NaAlTe2 in I4/mcm
functional: r²SCAN+rVV10
lattice contribution to the thermal conductivity at room temperature, maximized over direction (Boltzmann equation, r2SCAN functional): 1.97 W m⁻¹ K⁻¹

ullmannite-type PdSbS
functional: r²SCAN
bulk modulus: 95 GPa

scheelite-type calcium tungstate
functional: r²SCAN+U
calculated smallest valence-to-conduction band separation at the same k-point: 4.68 eV

CdRh2O4(311) surface in Fd-3m, #227
functional: r²SCAN
surface energy per unit area: 1.7 J/m2